First-principles data

## dissociation of HfCl4(NH3) into HfCl3(NH3) and Cl in the gas phase
ωB97M-V//ωB97X-D3(BJ) results
remark: not checked against measurements
BDE at 0 K: 5.18 eV

## low-density amorphous InGaZnO4 (5.53 g/cm³), Zn atom (neighbours O at 1.87, 1.95 and 2.00 Å; nearest metal In at 3.02 Å; 2.02 Å from the defect) at an O vacancy (charge +1; the missing O was bonded to 2 In, 1 Ga and 1 Zn; nearest metals Ga at 1.7 Å, Zn at 2.0 Å, In at 2.5 Å, In at 2.9 Å and Ga at 3.2 Å)
HSE06 on r²SCAN geometries results
remark: a learned potential made the glass; this form is never the stable one in HSE06
s-orbital spin population in the atom's PAW sphere: 0.020 electrons
on-site p spin magnetisation within the PAW radius: 0.025 electrons
on-site d spin population (PAW sphere): 0.010 electrons

## CF3C(O)2CHC(CF3)O/Rh(211)
rev-vdW-DF2 results
q_ads (Bader): -1.56 e
adsorption-induced work function change at a coverage of one adsorbate per 1.78 nm²: 0.36 eV
highest harmonic wavenumber of the adsorbate: 2919 cm^-1

## quartz (silica) (#154), substitutional zirconium on the silicon site (Zr_Si), net magnetization 0 μB (q = 0), 1 μB (q = -1)
r²SCAN results
remark: the same atoms are lower as another defect; from an extrapolated curve; such values missed their lab check
relaxation energy in charge state -1, from the equilibrium geometry of charge state 0: 1.58 eV
Huang–Rhys factor on the q = -1 potential energy surface, starting from the q = 0 structure: 51

## initially bare monoclinic ZrO2 (-111) surface at a HBr coverage of 3.0 nm⁻², reaction HBr(g) → HBr(surface, split or whole), 1.33 nm² surface cell
(RPA+rSE)@PBEsol//r²SCAN+rVV10 results
remark: not checked against measurements; a rebuilt layer, which a real surface needn't reach; rSE may overbind here
mean energy change of the reaction on going from zero to this coverage: -1.93 eV

## 4H-silicon carbide (#186), interstitial tungsten atom (W_i), 4H polytype, charge +3, spin 1/2, about Cs symmetry, nucleus: C with 4 Si at 1.77 to 1.90 Å, 4.09 Å from the atom with the most spin, mean of 2 alike
DD-PBE0 on HSE06 geometries results
A_iso(¹³C): 8.82 MHz
anisotropic ¹³C HFC A_aniso (A∥ = A_iso + 2A_aniso): 1.68 MHz
atomic spin population (Voronoi partitioning): 0.013 electrons

## cyclo-[CH(SiH3)CHCHCHCH] on Si-terminated TaSi2(10-12)
rev-vdW-DF2 results
remark: this method missed its lab check; an adsorbed state has a lower form, perhaps behind a barrier; some starts fell apart, so it may be short-lived
binding energy to the surface (negative if bound): -1.15 eV
formation energy relative to SiH4(g), CH4(g) and H2(g): 4.84 eV

## BaTiO3 with the perovskite structure, (001) film at +1% biaxial strain, space group Amm2, pseudocubic axes a ≤ b, single domain at 0 K and fixed strain
PBEsol results
remark: the same calculation in r2SCAN+rVV10 missed its lab check; the cell is polar, so this may be a frozen ferroelectric's response
effective out-of-plane k value over ±1 MV/cm: 181
induced out-of-plane polarisation at a field of 1 MV/cm: 15.95 μC cm⁻²
dielectric energy storage density under a field of 1 MV/cm perpendicular to the film: 4.85 J/cm³

## amorphous indium gallium zinc oxide with an atomic ratio of In:Ga:Zn = 1:3:6, In atom (neighbours O at 2.09, 2.10, 2.11, 2.24, 2.30 and 2.31 Å; nearest metal Zn at 2.98 Å; 4.73 Å from the defect) at an O vacancy (charge +1; the missing O was bonded to 4 Zn; nearest metals Zn at 1.8 Å, Zn at 2.1 Å, Zn at 2.7 Å, Zn at 2.8 Å and Ga at 3.5 Å)
LAK on r²SCAN geometries results
remark: not checked against measurements; a learned potential made the glass; the isotropic part lacks core polarization; this form is never the stable one in HSE06
isotropic part of the ¹¹⁵In hyperfine tensor: 37.2 MHz
¹¹⁵In A-tensor principal value (smallest by absolute value): 36.6 MHz
principal ¹¹⁵In hyperfine coupling constant of intermediate magnitude: 36.8 MHz
largest-magnitude eigenvalue of the In-115 hyperfine matrix: 38.3 MHz

## cyclo[CCCCHCHCH]* → CCHCHCHCC* on Ir(111)
harmonic transition-state theory on optB88-vdW//rev-vdW-DF2 results
remark: the same calculation in rev-vdW-DF2 missed its lab check on barriers
log₁₀ of the forward rate constant kf (s⁻¹) at 200 °C: 2.5
log₁₀ of the forward rate constant kf (s⁻¹) at 300 °C: 4.4
log₁₀ of the forward rate constant kf (s⁻¹) at 400 °C: 5.7
common logarithm of the rate constant of the back reaction in s⁻¹ at 300 °C: -1.8

## Nb2N (P-31m), Ag migration by the vacancy mechanism, on Nb's site, paired with a vacancy of Nb
PBEsol on r²SCAN geometries results
remark: not checked against measurements
solute–vacancy binding energy (positive = attractive): 0.33 eV

## monoclinic gallium oxide, pair made of substitutional beryllium on the gallium site and substitutional carbon on the oxygen site (Be_Ga–C_O), charge state +3, 6-fold coordinated Ga site and 4-fold coordinated O site, C1 symmetry but close to Cs
RPBE at r²SCAN's lattice results
⟨d(C–O)⟩ over 2 O neighbors of the defect C: 1.295 Å
shortest Be–O bond length at the defect: 1.567 Å

## Gd,Nb co-doped antipolar orthorhombic Pbca HfO2 with 12.5% Gd and 12.5% Nb on the cation sites, zero external stress, random alloy modelled by one Hf24Gd4Nb4O64 SQS
HSE06 on r²SCAN+rVV10 geometries results
remark: not checked against measurements
E − E_Pca2_1: -5.4 meV per formula unit

## two-atom system of uncharged Al and Sc in free space, lowest electronic state found, relative to the separated-atom limit
scalar-relativistic Hartree-Fock results
remark: not checked against measurements
pair interaction energy at an interatomic distance of 0.45 Å: 864.7 eV
pair interaction energy at an interatomic distance of 0.5 Å: 639.2 eV
pair interaction energy at an interatomic distance of 0.6 Å: 377.9 eV
pair interaction energy at an interatomic distance of 0.7 Å: 244.9 eV
pair interaction energy at an interatomic distance of 0.8 Å: 168.7 eV
pair interaction energy at an interatomic distance of 0.9 Å: 116.5 eV

## missing O atom with 2 H atoms added, near the boundary of monoclinic HfO2(001) on amorphous SiO2, m-HfO2 side of interface 2, defect-interface separation 0.5 Å
HSE06 results
remark: one site in one model; includes a wider rearrangement of the stack; a nearby site is lower; a lower state of another sort isn't counted; not checked against measurements
binding energy of 2 H relative to free atoms (positive = bound), in charge state +2 before and after: 5.89 eV
binding energy (positive if bound) relative to 2 free H atoms (Fermi level at mid-gap of monoclinic HfO2): 5.89 eV

## (100)-oriented Si0.5Ge0.5 with every surface dimer passivated as Si–OH and Ge–H, on alternate sides of the dimer row, etch step (*Ge)(*GeH)(*Si)Si(OH) + HBr(g) → (*Ge)(*GeH)SiBr(OH) + *SiH (HBr breaking the Si-Si back bond), reactant geometry at Si: r(Si–O) = 1.66, r(Si–Si) = 2.36, r(Si–Ge) = 2.40 and 2.47 Å, scissile bond 2.36 Å, A_cell = 1.22 nm²
r²SCAN+rVV10 results
remark: its k-points omit Γ, so the gap may be too wide; one random arrangement of the alloy
E_HOMO (slab, before reaction, vs. vacuum): -4.73 eV
position of the slab's lowest empty level prior to reaction, with the vacuum level set to zero: -3.24 eV

## the reaction O2* → 2 O* on Ru(0001) precovered with 1.9 acac per nm², 1.59 nm² cell, acac: acetylacetonate
harmonic transition-state theory on RPBE//rev-vdW-DF2 results
remark: an adsorbed state may be short-lived; no saddle, as the path falls straight to the products
log₁₀ of the forward rate constant kf (s⁻¹) at 200 °C: 12.4
log₁₀ of the forward rate constant kf (s⁻¹) at 300 °C: 12.5
log₁₀ of the forward rate constant kf (s⁻¹) at 400 °C: 12.5

## α-AlF3(01-12) carrying one AlF3 adspecies, ligand transfer F* + HCOOH → HCOO* + HF, which hands HCOO to the added Al atom (originally bonded to 5 F), 1.92 nm² surface cell
r²SCAN+rVV10 results
ΔE_ZPE for the barrier measured from the adsorbed state: -0.08 eV
change in zero-point energy from the separated reactants to the transition state: 0.01 eV
zero-point correction to the adsorption energy before reaction: 0.08 eV

## fragmentation of an isolated MnH(CO)5 molecule into MnH(CO)4⁻ and CO upon electron attachment
PBE0-D3(BJ)//ωB97X-D3(BJ) results
remark: not checked against measurements
minimum energy thermochemically required for the reaction at 0 K: -0.36 eV

## NH2/H-terminated Si(100)-(2×1) (one of each per dimer, all NH2 on the same side of the dimer row), Cl atom (bonded to Hf; one of 4 alike) of intact adsorbed HfCl4, surface concentration Γ = 0.85 nm⁻²
r²SCAN ΔSCF on r²SCAN+rVV10 geometries results
remark: its lab check passed, but had no case like this
BE(Cl 2p3/2) relative to E_vac of the surface prior to adsorption (single-line experimental calibration): 202.71 eV

## gas-phase dissociative electron attachment e⁻ + MoO(acac)2 → Mo(acac)2 + O⁻, acac: acetylacetonato
ωB97M-V//ωB97X-D3(BJ) results
remark: not checked against measurements
minimum energy thermochemically required for the reaction at 0 K: 4.62 eV

## gaseous SbH2(SiH3), name: dihydrido(silyl)antimony
ωB97M-V without VV10//ωB97X-D3(BJ) results
μ: 0.14 D

## the gas-phase dissociation IrO2Br2 → IrOBr2 + O
B2GP-PLYP-D3(BJ)//ωB97X-D3(BJ) results
remark: not checked against measurements; spin-contaminated
BDE at 0 K: 3.17 eV

## Pb interstitial in a-Si3N4, for q = 0, averaged over cells with only the lowest-energy site of each counted
r²SCAN results
remark: not checked against measurements; a learned potential made the glass; the guest binds to a flaw of the glass in some cells
solution energy with bulk lead as the reference state: 1.67 eV
E_sol (ref. free Pb atom): -1.14 eV

## gaseous AlH(OMe)⁻, singlet, anion of: hydrido(methoxo)aluminium
ωB97X-D3(BJ) results
zero-point energy: 1.253 eV
lowest harmonic wavenumber ν̃_min: 123 cm^-1
highest harmonic frequency: 3006 cm^-1

## O impurity at the (10-12) symmetric tilt boundary with [1-210] tilt axis in hexagonal close-packed Ti, lowest-energy interstitial site, one solute atom per 0.81 nm²
r²SCAN results
remark: this method missed its lab check; the host has moments that may be an artifact
solute segregation energy, referenced to an interstitial site in bulk Ti (negative values favour segregation): -0.10 eV

## a free-standing (101) film of 8 cation layers cut from polar orthorhombic (Pca21) Hf0.5Zr0.5O2, polar axis c, Hf and Zr in alternate planes, in-plane lattice relaxed, with areas as cut, with 1 × (OH⁻ added on the positive face and H⁺ added on the negative face) per 37 Å² cell
HSE06 on r²SCAN+rVV10 geometries results
remark: not checked against measurements; rough, as the bare film leaves this phase
E(products) − E(reactants) per pair of charges put on the faces when the bare slab takes up H2O: 0.281 eV

## gas-phase reaction ScCl3 → ScCl2 + Cl
r²SCAN-D4//PBE0-D3(BJ) results
remark: not checked against measurements
bond-breaking enthalpy at 298 K: 503.3 kJ mol⁻¹

## gas-phase dissociation ZrCl3(NEt2)⁻ → ZrCl3⁻ + NEt2
ωB97M-V//ωB97X-D3(BJ) results
remark: not checked against measurements; a ground state's spin is unsure
ΔE_diss(0 K): 3.53 eV

## surface reaction CH3N(CH2)CH3_ads → CH3N(CH)CH3_ads + H_ads on single-crystal Co(0001)
RPBE//rev-vdW-DF2 results
remark: not checked against measurements
reaction energy relative to isolated adsorbed species, without coadsorbate interactions: 0.02 eV

## thermal ALD of Mo on Mo(111) from Mo((CH3)3CN)2(N(CH3)2)2, then O3, then H2, doses: 10 Pa for 2 s then 100 Pa for 10 s then 100 Pa for 10 s, with 5 s purges
a mean-field microkinetic model on optB88-vdW//rev-vdW-DF2 (worse than guessing on published processes) results
remark: this model missed its lab check; the model has no sink for the precursor's carbon, so any that stays limits growth; no sign that the precursor is stable; saturation is unsure, as dense layers rebuild the surface
highest temperature of the ALD window, scanned from 50 to 400 °C: 400 °C

## tetragonal (P42/nmc) HfO2 with Ga on 18.8% of the cation sites and compensating vacancies on 4.69% of the O sites, stress-free, one quasi-random Hf26Ga6O61 cell
r²SCAN results
remark: the same calculation in r2SCAN+rVV10 missed its lab check; the tetragonal cell is distorted, and is tetragonal only on average
mean static dielectric constant at fixed strain: 23.4
lowest principal clamped static permittivity ε^S: 18.7
intermediate principal static κ at fixed strain: 24.2
largest principal static dielectric constant at fixed strain: 27.2